DFT results

crystal & symmetry & case & functional & result \\
\hline
Sn₄Cu₂ZrHf & P4mm & neutral Zr vacancy, 32-atom cell, from the pure elements & PET-OMAD-S (machine-learned potential) & defect formation energy 2.44 eV \\
La₆SbBi₅ & C2/m & As substituting for Bi (site 1 of 3), 1 in 15 & r²SCAN & lattice constant a 8.110 Å; lattice constant b 14.05 Å; lattice constant c 8.107 Å; mean distance from the doped site to its 6 nearest neighbours 3.200 Å; change in volume per atom -1.075 % \\